HSE06 predicts that TiO2 (P6222) (-1.5% biaxial strain in the (11-20) plane) has a computed energy gap of 5.10 eV. Measurements on unstrained TiO2 (phase not stated) find a band gap of 3.0 eV (298 K).